Q: What does DD-RSH-CAM give for PbPr2Si2S8 (Cc) (remark: 4f levels left out)?
A: The theoretical DD-RSH-CAM minimum direct gap minus fundamental gap is 0.08 eV.

Task: estimate the r²SCAN result for BaScO₃ (Pm3̄m).
Answer: compression modulus 127 GPa

Task: estimate the G₀W₀@r2SCAN result for Ga₂GeTe (I4̄2d).
Answer: minimum direct G0W0 band gap (r2SCAN starting point) 1.18 eV and offset of the smallest direct gap above the band gap in G0W0 starting from r2SCAN 0.00 eV

Q: What does r2SCAN+rVV10 give for KNaCl₂ (R3̄m)?
A: The mass density is 2.15 g/cm3, the energy relative to the most stable decomposition products is 18 meV atom⁻¹ and the atomisation energy per atom is 3.37 eV/atom.
In experiments on Na0.5K0.5Cl (alloy, Fm-3m), the density is 2.0368 g/cm³ (directly measured bulk density, includes Schottky defects).